First-principles data

Mg-Ti-In compound MgTiIn2 (P4/mmm) | r2SCAN | bulk resistivity times mean free path along the axis where the product is largest 51.8 ×10⁻¹⁶ Ω m²
olivine-type Mg2SnSe4 | r2SCAN+rVV10 shifted to the HSE06 gap | theoretical absorption edge offset above Eg 0.05 eV | direct absorption edge (α = 10 μm⁻¹) 3.04 eV | α_dir(589 nm) 0.00 per μm | η_max of an ideal 0.5 μm thick solar cell (direct transitions only) 13.6 %
ZrNiCuSi2 (I-4m2) | r2SCAN | V/N 14 A^3/atom
potassium lithium protactinium selenide (K2Li2PaSe4) (C2/m) | r2SCAN+rVV10 | elastic stiffness constant C44 9.6 GPa | elastic stiffness constant C55 14.9 GPa | elastic stiffness constant C66 23.9 GPa | elastic stiffness constant C15 1.3 GPa | elastic stiffness constant C25 -0.8 GPa | elastic stiffness constant C35 1.4 GPa
CsSnI2Cl (Cm) | r2SCAN+rVV10 shifted to the HSE06 gap | nc(589 nm) 2.30 | index of refraction along a at a wavelength of 589 nm 3.16 | refractive index n along [010] at λ = 589 nm 3.19
niobium copper nitride (Nb3Cu2N) (P4_132) | r2SCAN | absolute value of the nuclear quadrupole coupling constant of copper 6.35 MHz | highest ν_NQR(Cu) 3.17 MHz | electric field gradient Vzz at N -0.47 ×10²¹ V/m² | N-site field-gradient asymmetry parameter 0.00 | absolute value of the nuclear quadrupole coupling constant of nitrogen 0.233 MHz | highest ν_NQR(N) 0.175 MHz
V-Mn-Ga compound V12MnGa3 (Pmmm) | r2SCAN | magnetic polarization J 0.18 T | spin polarization at EF -30 %
CaRh4As3 (P4/mmm) | r2SCAN | ħω_p 3.07 eV | √⟨v_F²⟩ 3.82 ×10⁵ m/s | resistivity–mean free path product (ρλ) 22.7 ×10⁻¹⁶ Ω m² | minimum plasma energy ħω_p 2.84 eV | maximum plasma frequency 3.18 eV | resistivity × MFP along the best axis 20.7 ×10⁻¹⁶ Ω m²
Ag3CrF7 (Cm) | r2SCAN+U | elastic stiffness constant C11 78.9 GPa | elastic stiffness constant C12 59.9 GPa | elastic stiffness constant C13 48.4 GPa | elastic stiffness constant C22 87.7 GPa | elastic stiffness constant C23 49.4 GPa | elastic stiffness constant C33 74.3 GPa
rubidium protactinium uranium telluride (Rb2Pa2UTe6) (C2/m) | r2SCAN+rVV10 | occupation n_4p per Rb atom 6.0 | Rb 4p-band center vs. EF (occupied states) -12.50 eV | occupation n_6d per Pa atom 2.6 | occupation n_5f per Pa atom 1.8 | Pa 5f-band center vs. EF (occupied states) -0.94 eV | occupation n_6d per U atom 2.2
C10H9BrN2O3 (P-1) | r2SCAN+rVV10 | V/N 10 A^3/atom
Ti2MnCoPt2Al2 (P-4m2) | r2SCAN | bulk resistivity times mean free path along the axis where the product is largest 134 ×10⁻¹⁶ Ω m²